Computed values

We ran PET-MAD-S 1.6 (machine-learned potential) on antifluorite K2Se and found that its VRH shear modulus G is 8.30 GPa, its E_Hill is 21.48 GPa, its elastic stiffness constant C11 is 30.51 GPa, its elastic stiffness constant C12 is 10.84 GPa and its elastic stiffness constant C44 is 7.41 GPa.
When CsO3Cl (R3m, no. 160) is calculated with DFT (PBEsol), the VRH shear modulus G is 8.20 GPa, the E_Hill is 20.85 GPa, the elastic stiffness constant C11 is 32.82 GPa, the elastic stiffness constant C12 is 12.23 GPa and the elastic stiffness constant C13 is 10.16 GPa.
We ran SevenNet-0 (machine-learned potential) on 2H-SiGe and found that its VRH shear modulus G is 32.41 GPa, its E_Hill is 85.29 GPa and its ΔE relative to Pmm2 is 11.69 meV atom⁻¹.
We ran PET-MAD-S 1.6+D3(BJ) (machine-learned potential) on Ru4Ge3Si (R3, no. 146) and found that its VRH shear modulus G is 71.44 GPa, its E_Hill is 186.3 GPa, its elastic stiffness constant C11 is 271.0 GPa, its elastic stiffness constant C12 is 110.8 GPa, its elastic stiffness constant C13 is 92.16 GPa and its elastic stiffness constant C33 is 293.7 GPa.
We ran SevenNet-0 (machine-learned potential) on LaScHf2O7 (Immm) (C2 order with 67% unlike pairs) (remark: doubtful: the cells may differ in a second way, such as a distortion that only some of them made, so their differences needn't come from the stated change) and found that its VRH shear modulus G is 62.75 GPa, its E_Hill is 165.9 GPa, its highest zone-center phonon frequency of the computed cell is 669.6 1/cm and its E − E(C2 order, 100% unlike pairs) is -30.69 meV atom⁻¹.
We ran PET-OMat-S (machine-learned potential) on Co3VLi2O8 (R3m, no. 160) and found that its VRH shear modulus G is 67.89 GPa, its E_Hill is 172.6 GPa, its elastic stiffness constant C11 is 241.6 GPa, its elastic stiffness constant C12 is 81.13 GPa, its elastic stiffness constant C13 is 72.36 GPa and its elastic stiffness constant C33 is 200.8 GPa.
When ZnLi (Fd-3m, no. 227) is calculated with PET-OMat-S (machine-learned potential), the VRH shear modulus G is 23.58 GPa, the E_Hill is 59.25 GPa, the elastic stiffness constant C11 is 54.57 GPa, the elastic stiffness constant C12 is 33.46 GPa, the elastic stiffness constant C44 is 40.05 GPa and the Poisson's ratio (Hill) is 0.256.
When Ta3Mn3Sb2 (Pmm2) is calculated with PET-OMat-S (machine-learned potential), the VRH shear modulus G is 60.17 GPa and the E_Hill is 150.8 GPa.